Simulation summary

- orthorhombic iron disulfide(101) surface: r2SCAN+rVV10 ionization potential (semilocal DFT) 5.18 eV, EA (semi-local DFT) 3.83 eV
- 0.8 µm of Ga4P3Sb, doped to 1e16 cm⁻³: VASP (PBE) BV 19.7 V, log₁₀ J_tun at breakdown 1.77 A/cm², electron drift velocity vn at electrical breakdown 0.657 10⁷ cm/s, field at which the hole ionization coefficient β equals 10⁴ cm⁻¹ 0.244 MV/cm
- HfO2: the (−111) surface of monoclinic HfO2 with 1 N and 3 H added, and 2 O removed, structure 683c87: our DFT code (PBEsol) energy change from the start -1.85 eV
- 2H-aluminum phosphide: r2SCAN+rVV10 net magnetic moment μ 0.00 μB per atom